1. C₇H₁₂ClCuN₅O₆ [P-1]: r2SCAN+rVV10 m_h* at 9° from [1−1−1] 22 m_0
2. Rb₂NpI₅Cl [I4mm]: r2SCAN+U formation energy per atom -1.55 eV per atom